Simulation summary

solid Al(C12H22N3)(Me)2 (C12H22N3 has SMILES CN(C)Cc1ccc(CNC(C)(C)C)[n-]1), molecular crystal, space group P21/c, 4 formula units per primitive cell by rev-vdW-DF2 (remark: this method missed its lab check on differences between like compounds; this functional's sublimation energies depend on the pseudopotentials) → static sublimation energy without vibrational contributions 130.4 kJ/mol, latent heat of sublimation at 298 K, estimated by subtracting 2RT from the static energy 125.4 kJ/mol, negative of the intermolecular lattice energy 136.5 kJ/mol, energy change upon gas-phase geometry optimization of a molecule extracted from the crystal -6.2 kJ/mol
sublimation 1/2 Al2(C5H9O2)2(Et)4(s) → AlC9H19O2(g) (C5H9O2 has SMILES [O-]CC1CCCO1), molecular crystal, space group P21/c, 4 formula units per primitive cell by r²SCAN-D4//rev-vdW-DF2 (remark: the same calculation in rev-vdW-DF2 missed its lab check on differences between like compounds) → static sublimation energy without vibrational contributions 149.7 kJ/mol, latent heat of sublimation at 298 K, estimated by subtracting 2RT from the static energy 144.7 kJ/mol
solid Sn(tBu)2(S2CNMe2)Cl, molecular crystal, space group P21/c, 4 formula units per primitive cell, an ordered model of a disordered crystal by rev-vdW-DF2 (remark: this method missed its lab check on differences between like compounds; this functional's sublimation energies depend on the pseudopotentials) → static sublimation energy without vibrational contributions 136.4 kJ/mol, latent heat of sublimation at 298 K, estimated by subtracting 2RT from the static energy 131.4 kJ/mol, negative of the intermolecular lattice energy 141.6 kJ/mol, energy change upon gas-phase geometry optimization of a molecule extracted from the crystal -5.3 kJ/mol
solid Al(C7H9N)Cl3 (C7H9N has SMILES Cc1cncc(C)c1), molecular crystal, space group P-1, 2 formula units per primitive cell, hypothetical packing copied from the Ga analogue by rev-vdW-DF2 (remark: this method missed its lab check on differences between like compounds; this functional's sublimation energies depend on the pseudopotentials) → static sublimation energy without vibrational contributions 124.6 kJ/mol, enthalpy of sublimation at 298 K 118.0 kJ/mol, negative of the intermolecular lattice energy 131.9 kJ/mol, energy change upon gas-phase geometry optimization of a molecule extracted from the crystal -7.3 kJ/mol
solid La(diglyme)(hfac)3, molecular crystal, space group P21/c, 4 formula units per primitive cell, hypothetical packing copied from the Pr analogue, an ordered model of a disordered crystal by PBE0-D4//rev-vdW-DF2 (remark: the same calculation in rev-vdW-DF2 missed its lab check on differences between like compounds) → static sublimation energy without vibrational contributions 131.4 kJ/mol, latent heat of sublimation at 298 K, estimated by subtracting 2RT from the static energy 126.4 kJ/mol, DFT-D4 dispersion term in the electronic sublimation energy 142.6 kJ/mol
sublimation Al2(NEt2)2(tBu)2H2(s) → Al2(NEt2)2(tBu)2H2(g), molecular crystal, space group P21/c, 2 formula units per primitive cell, hypothetical packing copied from the Ga analogue by r²SCAN+rVV10//rev-vdW-DF2 (remark: the same calculation in rev-vdW-DF2 missed its lab check on differences between like compounds) → static sublimation energy without vibrational contributions 121.4 kJ/mol, latent heat of sublimation at 298 K, estimated by subtracting 2RT from the static energy 116.4 kJ/mol
solid Al(C17H32N3)(Me)2 (C17H32N3 has SMILES CCN(CC)C(=NC1CCCCC1)[N-]C1CCCCC1), molecular crystal, space group C2/c, 2 formula units per primitive cell by rev-vdW-DF2 (remark: this method missed its lab check on differences between like compounds; this functional's sublimation energies depend on the pseudopotentials) → static sublimation energy without vibrational contributions 142.3 kJ/mol, enthalpy of sublimation at 298 K 138.9 kJ/mol, negative of the intermolecular lattice energy 146.8 kJ/mol, energy change upon gas-phase geometry optimization of a molecule extracted from the crystal -4.5 kJ/mol
solid Hf(C5Me5)(BH4)2Cl, molecular crystal, space group P21/c, 4 formula units per primitive cell, hypothetical packing copied from the Zr analogue by rev-vdW-DF2 (remark: this method missed its lab check on differences between like compounds; this functional's sublimation energies depend on the pseudopotentials) → static sublimation energy without vibrational contributions 110.2 kJ/mol, latent heat of sublimation at 298 K, estimated by subtracting 2RT from the static energy 105.2 kJ/mol, negative of the intermolecular lattice energy 112.2 kJ/mol, energy change upon gas-phase geometry optimization of a molecule extracted from the crystal -2.0 kJ/mol
solid Ru(C14H16) (C14H16 has SMILES CC(CCc1ccc[cH-]1)c1ccc[cH-]1), molecular crystal, space group P21/c, 4 formula units per primitive cell, hypothetical packing copied from the Fe analogue by PBE0-D4//rev-vdW-DF2 (remark: the same calculation in rev-vdW-DF2 missed its lab check on differences between like compounds) → static sublimation energy without vibrational contributions 93.2 kJ/mol, latent heat of sublimation at 298 K, estimated by subtracting 2RT from the static energy 88.3 kJ/mol, DFT-D4 dispersion term in the electronic sublimation energy 99.4 kJ/mol
solid Ba(C5Me5)2(C4H13N3) (C4H13N3 has SMILES NCCNCCN), molecular crystal, space group C2/c, 4 formula units per primitive cell, an ordered model of a disordered crystal by rev-vdW-DF2 (remark: this method missed its lab check on differences between like compounds; this functional's sublimation energies depend on the pseudopotentials) → static sublimation energy without vibrational contributions 174.1 kJ/mol, latent heat of sublimation at 298 K, estimated by subtracting 2RT from the static energy 169.1 kJ/mol, negative of the intermolecular lattice energy 195.6 kJ/mol, energy change upon gas-phase geometry optimization of a molecule extracted from the crystal -21.5 kJ/mol
sublimation 1/2 Mg2(thd)2(dmamp)2(s) → MgC17H33NO3(g), molecular crystal, space group P-1, 1 formula unit per primitive cell by PBE0-D4//rev-vdW-DF2 (remark: the same calculation in rev-vdW-DF2 missed its lab check on differences between like compounds) → static sublimation energy without vibrational contributions 192.7 kJ/mol, latent heat of sublimation at 298 K, estimated by subtracting 2RT from the static energy 187.7 kJ/mol
the sublimation 1/2 Hf2(dmap)2(OiPr)6(s) → HfC14H33NO4(g), molecular crystal, space group P-1, 2 formula units per primitive cell, hypothetical packing copied from the Zr analogue, an ordered model of a disordered crystal by r²SCAN+rVV10//rev-vdW-DF2 (remark: the same calculation in rev-vdW-DF2 missed its lab check on differences between like compounds) → static sublimation energy without vibrational contributions 180.8 kJ/mol, latent heat of sublimation at 298 K, estimated by subtracting 2RT from the static energy 175.8 kJ/mol
solid Hf(C14H18Si2)(NEt2)2 (C14H18Si2 has SMILES C[Si]1(C)c2ccc[c-]2[Si](C)(C)c2ccc[c-]21), molecular crystal, space group P21/c, 4 formula units per primitive cell, hypothetical packing copied from the Zr analogue by rev-vdW-DF2 (remark: this method missed its lab check on differences between like compounds; this functional's sublimation energies depend on the pseudopotentials) → static sublimation energy without vibrational contributions 147.6 kJ/mol, latent heat of sublimation at 298 K, estimated by subtracting 2RT from the static energy 142.6 kJ/mol, negative of the intermolecular lattice energy 155.3 kJ/mol, energy change upon gas-phase geometry optimization of a molecule extracted from the crystal -7.7 kJ/mol
solid Zn(C10H20N3S2)2 (C10H20N3S2 has SMILES CCN(CC)C(=S)N=C([S-])N(CC)CC), molecular crystal, space group P21/c, 4 formula units per primitive cell by r²SCAN+rVV10//rev-vdW-DF2 (remark: the same calculation in rev-vdW-DF2 missed its lab check on differences between like compounds) → static sublimation energy without vibrational contributions 208.1 kJ/mol, latent heat of sublimation at 298 K, estimated by subtracting 2RT from the static energy 203.1 kJ/mol
solid In(C9H15N2)(Me)2 (C9H15N2 has SMILES CC(C)(C)NCc1ccc[n-]1), molecular crystal, space group P21/c, 4 formula units per primitive cell, hypothetical packing copied from the Al analogue by PBE0-D4//rev-vdW-DF2 (remark: the same calculation in rev-vdW-DF2 missed its lab check on differences between like compounds; the real compound may be bridged, and far less volatile) → static sublimation energy without vibrational contributions 111.3 kJ/mol, latent heat of sublimation at 298 K, estimated by subtracting 2RT from the static energy 106.4 kJ/mol, DFT-D4 dispersion term in the electronic sublimation energy 98.3 kJ/mol
the sublimation Al2(C6H11O)2Cl4(s) → Al2(C6H11O)2Cl4(g) (C6H11O has SMILES [O-]C1CCCCC1), molecular crystal, space group P-1, 1 formula unit per primitive cell by PBE0-D4//rev-vdW-DF2 (remark: the same calculation in rev-vdW-DF2 missed its lab check on differences between like compounds) → static sublimation energy without vibrational contributions 126.4 kJ/mol, enthalpy of sublimation at 298 K 122.8 kJ/mol, DFT-D4 dispersion term in the electronic sublimation energy 139.3 kJ/mol
sublimation Cu2(C9H19N2O)2(s) → Cu2(C9H19N2O)2(g) (C9H19N2O has SMILES CCOC(=NC(C)C)[N-]C(C)C), molecular crystal, space group P21/c, 2 formula units per primitive cell by rev-vdW-DF2 (remark: this method missed its lab check on differences between like compounds; this functional's sublimation energies depend on the pseudopotentials) → static sublimation energy without vibrational contributions 150.5 kJ/mol, enthalpy of sublimation at 298 K 146.3 kJ/mol, negative of the intermolecular lattice energy 163.2 kJ/mol, energy change upon gas-phase geometry optimization of a molecule extracted from the crystal -12.7 kJ/mol
solid Rh(C15H27Si)(C6H10) (C15H27Si has SMILES Cc1c(C)c([Si](C)(C)C(C)(C)C)[c-](C)c1C, C6H10 has SMILES C=C(C)C(=C)C), molecular crystal, space group P-1, 2 formula units per primitive cell by r²SCAN+rVV10//rev-vdW-DF2 (remark: the same calculation in rev-vdW-DF2 missed its lab check on differences between like compounds) → static sublimation energy without vibrational contributions 131.5 kJ/mol, latent heat of sublimation at 298 K, estimated by subtracting 2RT from the static energy 126.6 kJ/mol
the sublimation 1/2 Al2(NHtBu)2Cl4(s) → AlC4Cl2H10N(g), molecular crystal, space group P21/c, 2 formula units per primitive cell, hypothetical packing copied from the Ga analogue by PBE0-D4//rev-vdW-DF2 (remark: the same calculation in rev-vdW-DF2 missed its lab check on differences between like compounds) → static sublimation energy without vibrational contributions 202.9 kJ/mol, enthalpy of sublimation at 298 K 196.8 kJ/mol
solid Co(C13H15)2 (C13H15 has SMILES CC(C)(C)[c-]1ccc2ccccc21), molecular crystal, space group P21/c, 2 formula units per primitive cell by r²SCAN-D4//rev-vdW-DF2 (remark: the same calculation in rev-vdW-DF2 missed its lab check on differences between like compounds) → static sublimation energy without vibrational contributions 126.3 kJ/mol, latent heat of sublimation at 298 K, estimated by subtracting 2RT from the static energy 121.3 kJ/mol, DFT-D4 dispersion term in the electronic sublimation energy 88.5 kJ/mol
Cu(OAc)(s) → Cu(OAc)(g), chain structure, space group P21/m, 4 formula units per primitive cell by rev-vdW-DF2 (remark: this method missed its lab check on differences between like compounds; a free molecule has an imaginary mode; this functional's sublimation energies depend on the pseudopotentials) → static sublimation energy without vibrational contributions 263.0 kJ/mol, enthalpy of sublimation at 298 K 255.5 kJ/mol
sublimation 1/2 Mo2(iPr-amd)2(OAc)2(s) → MoC10H20N2O2(g), molecular crystal, space group P-1, 1 formula unit per primitive cell by r²SCAN+rVV10//rev-vdW-DF2 (remark: the same calculation in rev-vdW-DF2 missed its lab check on differences between like compounds) → static sublimation energy without vibrational contributions 364.8 kJ/mol, latent heat of sublimation at 298 K, estimated by subtracting 2RT from the static energy 359.8 kJ/mol
solid Rh(C16H27)(C2H4)2 (C16H27 has SMILES Cc1c(C(C)C)c(C(C)C)[c-](C)c1C(C)C), molecular crystal, space group P21/c, 4 formula units per primitive cell by r²SCAN-D4//rev-vdW-DF2 (remark: the same calculation in rev-vdW-DF2 missed its lab check on differences between like compounds) → static sublimation energy without vibrational contributions 101.9 kJ/mol, latent heat of sublimation at 298 K, estimated by subtracting 2RT from the static energy 97.0 kJ/mol, DFT-D4 dispersion term in the electronic sublimation energy 74.8 kJ/mol
solid Co(C6H10)(C5H5) (C6H10 has SMILES C=C(C)C(=C)C), molecular crystal, space group P21/c, 4 formula units per primitive cell by r²SCAN+rVV10//rev-vdW-DF2 (remark: the same calculation in rev-vdW-DF2 missed its lab check on differences between like compounds) → static sublimation energy without vibrational contributions 93.8 kJ/mol, enthalpy of sublimation at 298 K 87.7 kJ/mol